{"compound": "ordered Sc0.25In0.25Al0.5N", "space_group": "P3m1, #156", "method": "DFT-r2SCAN", "hole effective mass mh* harmonically averaged over directions [m_e]": 0.610, "modulus of rigidity (Hill average) [GPa]": 68.60, "E_VRH [GPa]": 181.3, "elastic modulus C11 [GPa]": 277.8, "elastic modulus C12 [GPa]": 113.0}
{"compound": "Mg2TiSiO6", "space_group": "R3, #146", "method": "DFT-PBE", "hole effective mass mh* harmonically averaged over directions [m_e]": 1.665, "modulus of rigidity (Hill average) [GPa]": 96.50, "E_VRH [GPa]": 244.6, "elastic modulus C11 [GPa]": 355.8, "elastic modulus C12 [GPa]": 143.0}